Calculated properties

orthorhombic Ba-Mg-Au compound BaMgAu2 (space group Pnma) by r2SCAN -> unsigned quadrupole coupling constant (QCC) of Mg 3.16 MHz, highest nuclear quadrupole resonance frequency of magnesium 0.888 MHz
triclinic sodium lithium titanium chloride NaLi2TiCl6 (space group P1) by r²SCAN+U -> unsigned quadrupole coupling constant (QCC) of Ti 52.7 MHz, highest nuclear quadrupole resonance frequency of titanium 11.3 MHz
orthorhombic Ta-Ni-Ga compound Ta2Ni2Ga (space group Cmmm) by r2SCAN -> unsigned quadrupole coupling constant (QCC) of Ni 16.7 MHz, highest nuclear quadrupole resonance frequency of nickel 9.03 MHz, V_zz(Ga) 6.36 ×10²¹ V/m², η of the EFG at Ga 0.56, unsigned quadrupole coupling constant (QCC) of Ga 26.3 MHz, highest nuclear quadrupole resonance frequency of gallium 13.8 MHz
hexagonal ScAlCO (space group P6_3mc) by r2SCAN -> unsigned quadrupole coupling constant (QCC) of O 1.15 MHz, highest nuclear quadrupole resonance frequency of oxygen 0.346 MHz